Calculated properties

- aqueous conversion of [Te(C3H2O4)(OH)5]⁻ (octahedral, singlet, ligand bound by 1 carboxyl O) to [TeO(C3H2O4)(OH)3]⁻ (octahedral, singlet, ligand bound by 2 carboxyl O), balanced by liquid water; ligand, in any protonation state: malonate: ωB97M-V/SMD//B3LYP-D4 with no outer waters (remark: not checked against measurements) standard Gibbs free energy change at 25 °C 9.7 kJ/mol
- Ti2AlC (space group P63/mmc), O migration by the interstitial mechanism, at the highest saddle for diffusion within the (001) plane, O next to 1 Al and 2 Ti: r2SCAN Bader charge on O -1.58 e, Bader atomic volume of oxygen 12.0 Å3
- AuAl₂ (purple plague) (space group Fm3̄m), F bound to the Au vacancy, F coordinated by 2 Al: r2SCAN Bader charge on F -1.01 e, Bader atomic volume of fluorine 13.6 Å3
- V_O with 2 added H near the a-HfO₂/a-InGaZnO₄ interface, at a depth of 0.0 Å in amorphous HfO₂ from interface 1: r2SCAN (remark: one site in one model; includes a wider rearrangement of the stack; a lower structure may be missing; the passivant doesn't stay bonded at the defect; not checked against measurements) binding energy of 2 H relative to free atoms (positive = bound), in charge state +2 before and after 4.43 eV
- reaction RhO(cod)* → Rh(cod)* + O* on Rh(211), cod: 1,5-cyclooctadiene: optB88-vdW//rev-vdW-DF2 (remark: the same calculation in rev-vdW-DF2 missed its lab check) forward barrier Ea,fwd, referenced to the adsorbed reactant 0.25 eV
- non-crystalline InGaZnO₄ formed by cooling at 3 kelvin per picosecond, O atom (bonded to 1 In and 1 Ga; to 1 In, 1 Ga and 1 Zn without the defect; 2.99 Å from the defect) at an O vacancy holding two H (charge 0; as two H on metals; the missing O was bonded to 2 In and 1 Zn; nearest metals In at 2.0 Å, In at 2.1 Å, Zn at 2.2 Å, Ga at 2.9 Å and Zn at 3.3 Å): LAK on r2SCAN geometries (remark: such values missed their lab check; a learned potential made the glass) ¹⁷O quadrupolar coupling constant C_Q 4.75 MHz
- B-Ta2O5 (space group C2/c), interstitial Si: HSE06 (remark: this charge state isn't settled) Si–O nearest-neighbour bond length for charge +4 1.75 angstrom, Si–O nearest-neighbour bond length for charge +3 1.74 angstrom
- fluorine substituting for oxygen in amorphous indium gallium oxide with In:Ga = 3:1, avg. over sites: HSE06 (relaxed in HSE06) (remark: a learned potential made the glass; not checked against measurements; the sites that gave a value needn't be typical) V_O filling energy per ½F₂ (charge 0 vacant, +1 occupied, εF at the CBM, negative if energy is released) -4.55 eV
- amorphous Al₂O₃ surface with an OH density of 7.2 nm⁻², reaction [C6H4N3]* + MoO2Cl2 → Cl* + [C6H4N3]MoO2Cl at a full inhibitor layer of benzotriazole (bound by benzotriazole + OH* → C6H4N3* + H2O; 3.6 per nm²), 1.11 nm² supercell, gas pressure 10 Pa: transition-state theory on optB88-vdW//r2SCAN+rVV10 (remark: not checked against measurements; from a constrained structure, not a true saddle; one patch of a glass that a learned potential made; the slab has a lower form; the top may be a constrained point on the way into the layer; with estimated vibrations) log10(r_net / s⁻¹) per site at 250 °C, competing reactions neglected -16.2, log10(r_net / s⁻¹) per site at 400 °C, competing reactions neglected -12.8, log10(r_net / s⁻¹) per site at 550 °C, competing reactions neglected -10.7
- amorphous In-Ga-Zn oxide (In:Ga:Zn = 1:3:2), Ga atom (bonded to 5 O at 1.83 to 2.08 Å), defect-free, quenched sample 3: HSE06 on r2SCAN geometries (remark: such values missed their lab check; a learned potential made the glass) ⁷¹Ga quadrupolar coupling constant C_Q -25.7 MHz
- the reaction W(CH3)6(g) → W(s) + 6 CH3(g): r2SCAN+rVV10//rev-vdW-DF2 (remark: this method missed its lab check, putting depositions too far uphill) reaction energy from total electronic energies 6.57 eV, reaction free energy at 200 °C with each gas at 1 bar 2.26 eV, reaction free energy at 300 °C with each gas at 1 bar 1.48 eV, reaction free energy at 400 °C with each gas at 1 bar 0.72 eV
- o-HfO₂ (Pca2₁, polar), (001)-oriented film at -3% biaxial strain, lowest unconstrained polarization-switching path found for 32 formula units: HSE06 on r2SCAN+rVV10 geometries (remark: not checked against measurements; the path passes a structure below both polar states) polarization reversal barrier 32.4 meV per formula unit
- Ru₂Si (space group Pnma), complex of one Si atom on an Ru site and one Ru vacancy: RPBE (remark: the same calculation in r2SCAN missed its lab check on diffusion in compounds) effective defect formation energy in the stoichiometric compound at 300 °C 2.14 eV
- V_O in a-In-Ga-Zn-O (In:Ga:Zn = 4:1:1), 174-atom cell, configuration 5: HSE06 (relaxed in HSE06) (remark: a learned potential made the glass; not checked against measurements; the highest saddle's energy is only estimated; a lower path may be missing) percolation barrier for migration, referenced to the deepest site, charge +2 1.64 eV
- amorphous InGaZnO_x (In/Ga/Zn molar ratio 3/2/1), In atom (bonded to 5 O; 2.59 Å from the defect) at interstitial H (charge +1; as a hydroxyl; nearest metals In at 2.4 Å, In at 2.6 Å, Ga at 2.6 Å, Ga at 2.6 Å and Zn at 2.7 Å): HSE06 on r2SCAN geometries (remark: such values missed their lab check, which had only other elements; a learned potential made the glass) ¹¹⁵In C_Q -226 MHz
- α-quartz germanium dioxide (space group P3₁21), oxygen vacancy (V_O), charge +1, spin 1/2, about C1 symmetry, nucleus: O with 2 Ge at 1.74 to 1.75 Å, 3.33 Å from the atom with the most spin: HSE06 (remark: this charge is never the stable one) ¹⁷O A-tensor eigenvalue of smallest magnitude -6.12 MHz, ¹⁷O A-tensor eigenvalue of intermediate magnitude -6.16 MHz, largest-magnitude principal value of the ¹⁷O hyperfine tensor -8.76 MHz, core correction A1c to the ¹⁷O Fermi-contact hyperfine coupling 0.41 MHz
- Si₃Ge:As (P-4m2, [As] = 7.5×10²⁰ cm⁻³, 6.25% of Ge sites), ordered alloy supercell, periodic charge-neutral doping, pristine r2SCAN lattice constants, SOC not included: LAK on r2SCAN geometries (remark: not checked against measurements) carrier group velocity at the Fermi surface divided by that of the pristine host band, corrected for the array's zone folding 0.99, unfolded spectral weight at the Fermi wave vector kF 93 %, As-projected weight of the band at EF 4.6 %, projected weight of the undoped band on the atom to be replaced, at the Fermi surface 1.6 %
- free-standing monolayer MoS2 (2H) under 2% biaxial compression: dielectric-dependent range-separated hybrid r2SCAN (remark: such values missed their lab check) valence band maximum vs. vacuum -6.58 eV
- dissociation of adsorbed C₂H₄ into 2 adsorbed CH₂ on Si-terminated PtSi(011) (lattice parameters b < a < c): harmonic transition-state theory on RPBE//rev-vdW-DF2 decadic logarithm of the forward rate coefficient in s⁻¹ at 200 °C -9.2, decadic logarithm of the forward rate coefficient in s⁻¹ at 300 °C -5.0, decadic logarithm of the forward rate coefficient in s⁻¹ at 400 °C -2.1, log10 kb (s⁻¹ per site, unit coverages) at 300 °C 7.4, log10 of the reaction probability per gas-surface collision at 300 °C -11.2
- dissociative ionization of gaseous Ta(SH)₅ to Ta(SH)₄⁺ + SH + 2e⁻ by electron impact: r2SCAN-D4//ωB97X-D3(BJ) (remark: not checked against measurements) thermochemical reaction threshold ΔE(0 K) 9.31 eV
- α-quartz silica (space group P3₂21), pair made of a hafnium-on-silicon substitution and an oxygen vacancy (Hf_Si–V_O), charge -1, spin 1/2, about C1 symmetry, nucleus: O with 2 Si at 1.60 to 1.62 Å, 3.58 Å from the atom with the most spin: HSE06 (remark: a lower, rearranged state exists) isotropic hyperfine interaction with the oxygen-17 nucleus -12.1 MHz, A_dip(¹⁷O) (A∥ = A_iso + 2A_dip) -1.05 MHz, ¹⁷O quadrupole coupling constant -5.47 MHz, quadrupole asymmetry parameter 0.10, Voronoi atomic spin population ρ 0.032 electrons, atomic s spin population ρs (PAW sphere) 0.001 electrons
- pristine Cu₂O(111), ordered monolayer of the thiol C7H8S (R-SH → RS* + H*, R = benzyl, H* on a surface anion), coverage 4.84 molecules nm⁻², 3 per surface cell: rev-vdW-DF2 (remark: a non-stoichiometric surface may be more stable; the molecules pull a cation off the surface, and may etch it) average number of bonds anchoring the adsorbate to the surface 2 per molecule, mean bond length between adsorbate S and surface Cu 2.16 angstrom
- wurtzite aluminum nitride, aluminum vacancy (V_Al), net magnetization 2 μB (q = +1), 3 μB (q = 0): HSE06 (remark: may be a broken-symmetry spin state) E(+/0) - E_VBM 1.01 eV, E_CBM - E(+/0) 4.59 eV
- (2×1) Si(100) with one hydrogen atom chemisorbed on each atom of the surface dimers, etch step (*O)2(*SiH)SiH + HCl(g) → (*O)(*SiH)SiHCl + *OH (HCl breaking the Si-O back bond; O inserted in two of its back bonds), lateral cell size: 1.18 nm²: RPBE//r2SCAN+rVV10 (remark: not checked against measurements) adsorption energy of the pre-reaction complex (negative if exothermic) 0.07 eV, product energy relative to the separated reactants 0.19 eV
- CHOH* → COH* + H* on Ru(101̄5): rev-vdW-DF2 (remark: this method missed its lab check) forward barrier Ea,fwd, referenced to the adsorbed reactant 0.34 eV
- gas-phase ion-pair formation e⁻ + BH(OiPr) → B(OiPr)⁺ + H⁻ + e⁻: r2SCAN-D4//ωB97X-D3(BJ) (remark: not checked against measurements) thermochemical reaction threshold ΔE(0 K) 10.18 eV
- hydrogen incorporated interstitially at the coincidence phase boundary between (111)-oriented Al₃Sc and Ti-terminated, (111)-oriented TiN, 1 solute per 0.87 nm², 1:4 surface unit cell match, twist angle 0°, TiN strain -3.4% and -3.4%: PBEsol (remark: the same calculation in r2SCAN missed its lab check; an idealized interface, with no sites tried inside the TiN; the conductor would break within itself first) Rice-Wang embrittlement energy per solute atom, signed negative for embrittlers and positive for cohesion enhancers, solute ending up on the TiN fracture surface -0.64 eV
- amorphous InGaZnO_x (In/Ga/Zn molar ratio 2/1/1), Ga atom (bonded to 4 O; 3.83 Å from the defect) at interstitial H (charge +1; as a hydroxyl; nearest metals In at 2.4 Å, In at 2.5 Å, Ga at 2.6 Å, In at 2.8 Å and In at 3.0 Å): r2SCAN (remark: such values missed their lab check; a learned potential made the glass) ⁷¹Ga quadrupolar coupling constant C_Q 18.0 MHz, η (EFG) 0.85
- dissociative attachment process e + TiHCl₃ → Cl + TiHCl₂⁻ in the gas phase: ωB97M-V//ωB97X-D3(BJ) (remark: not checked against measurements; unsure, as CCSD(T) disagrees) thermochemical reaction threshold ΔE(0 K) 2.10 eV
- rutile modification of TiO₂, (110) film clamped to the lattice of WO2, space group Imma, the ideal rutile cell's axes a ≤ b: LDA (remark: the same calculation in r2SCAN+rVV10 missed its lab check; r2SCAN+rVV10 missed a lab check of how strain shifts anatase's soft mode; undoped rutile TiO2 comes out much too soft) frequency of the soft mode polarized along a 202 cm^-1, soft phonon frequency for polarization along b 202 cm^-1, polar soft-mode frequency ωSM along c 147 cm^-1, soft-mode fraction of the ionic dielectric tensor component ε_ion,aa 0.57, ratio of the soft-mode dielectric strength to the ionic permittivity along b 0.57, ratio of the soft-mode dielectric strength to the ionic permittivity along c 0.14
- gas-phase dissociative ionization e⁻ + ZnMe2(NH3) → ZnMe2 + NH3⁺ + 2 e⁻: B2GP-PLYP-D3(BJ)//ωB97X-D3(BJ) (remark: not checked against measurements) thermochemical reaction threshold ΔE(0 K) 10.30 eV
- wurtzite cadmium selenide, tungsten-on-cadmium substitution (W_Cd): r2SCAN+rVV10 with HSE06 band edges (remark: a further charge may be stable) highest stable charge q 2 e, lowest value of q among the stable charge states 0.00 e